formula & method & remark & intrinsic activation energy of the surface step, from the adsorbed reactant [eV] \\
\hline
decomposition of adsorbed CH3 to adsorbed CH2 and adsorbed H on the silicon-terminated (10-11) face of hexagonal MoSi2 & optB88-vdW//rev-vdW-DF2 & the same calculation in rev-vdW-DF2 missed its lab check & 0.93 \\